DFT results

chalcopyrite AgGaSe2(110) slab [I-42d, tetragonal], 8.4 Å film
functional: PBE0@PBE
EA: 3.7 eV

Mn1 P1(001) slab [Pnma, orthorhombic], 8.7 Å film
functional: DFT-r2SCAN
remark: doubtful
electronic density of states near the Fermi level (within about 0.2 eV): 1.152 states/eV per atom

C1 Nb2(11-20) slab [P-3m1, trigonal], 6.3 Å film
functional: DFT-PBE
avg. NN distance rNN: 2.109 Å
separation of the film's two opposite outermost atomic planes: 4.574 Å
shortest nearest-neighbor distance: 2.070 Å

Ge2 O4 S2 Sn1 [P1, triclinic]
functional: DFT-r2SCAN
ρ: 4.048 g/cm³
avg. NN distance rNN: 1.871 Å
unit-cell parameter a: 4.962 Å
unit cell dimension b: 5.909 Å
lattice constant c: 5.997 Å
mean nearest-neighbour (NN) distance of oxygen for a coordination number of 2: 1.813 Å

Cl1 Cs4 F2 I1 [P4/m, tetragonal], Te replacing Cl, 1 in 4
functional: PBE+D3(BJ)
net μ_spin per cell: 0.997 Bohr magnetons
highest spin moment of any atom: 0.420 Bohr magnetons

Ag1 Br1 Cl1 Na1 [R3m, rhombohedral], neutral Br antisite on the Ag site, 28-atom cell
functional: DFT-PBEsol
average outward displacement of the defect's nearest neighbors: 0.222 Å
maximum atomic displacement in the host lattice: 0.582 Å

SnGeS2Se2 [C2/m]
functional: r²SCAN+D3(BJ)
mean spacing of neighbouring layers: 6.143 Å

Al2 B1 In3 N6 [P31m, trigonal]
functional: TPSS
orientationally averaged effective hole mass (harmonic average): 0.317 m_e